1. ErTcSi in Pnma, (101) surface plane: RPBE N adsorption energy (RPBE) -1.66 eV
2. GdZrSb in I4/mmm, (001) surface plane: RPBE N adsorption energy (RPBE) 0.51 eV
3. DyRh3B2 in P6/mmm, (11-21) surface: RPBE N adsorption energy (RPBE) -0.90 eV
4. Na2LiAu3 in P63/mmc, (0001) surface plane: RPBE N adsorption energy (RPBE) 2.34 eV
5. Mo2Ni3Si Laves phase, (0001) surface plane: RPBE N adsorption energy (RPBE) -0.60 eV, O adsorption energy (RPBE) -0.74 eV, difference in energy of adsorption (N minus O) at the GGA-RPBE level 0.13 eV
6. CeNiGa2 in Cmmm, (131) surface plane: RPBE N adsorption energy (RPBE) -1.16 eV
7. Rh3SnB in Pm-3m, (100) surface plane: RPBE N adsorption energy (RPBE) -0.09 eV, O adsorption energy (RPBE) -0.52 eV, difference in energy of adsorption (N minus O) at the GGA-RPBE level 0.43 eV